With r²SCAN, we obtain for WFePd4 (space group P4/mmm) a d ln M/d ln V of 0.21 and a K of 200 GPa.

With r²SCAN, we obtain for orthorhombic CuNiTe3 (space group Cmc21) a single-crystal elastic constant C44 of 19.2 GPa, a single-crystal elastic constant C55 of 18.2 GPa and a single-crystal elastic constant C66 of 23.2 GPa.

Calculations on triclinic SrCa7Mn5Ti3O22 (space group P1) with r²SCAN+U yield a computed E_gap of 0.3 eV.

Calculations on hexagonal AcAgPb (space group P63mc) with HSE yield a computed band gap including spin-orbit coupling of 0.00 eV.

Calculations on trigonal LaScGa2Al2 (space group P-3m1) with r²SCAN yield a color coordinate L* of 79, a CIELAB red-green coordinate a* of -1, a colour coordinate b* of 2 and a C*_ab of 2.

Calculations on trigonal MgCd2As2 (space group P-3m1) with r²SCAN yield a VB1–VB2 splitting of 0.00 eV.

Calculations on orthorhombic Y3Mg2RhPt2Zn (space group Amm2) with r²SCAN yield a K_0 of 94 GPa.

Calculations on tetragonal Al11S16 (space group P-4m2) with r²SCAN yield a real part of the dielectric function at 633 nm of 4.7 and an ε_2 at 633 nm of 0.16.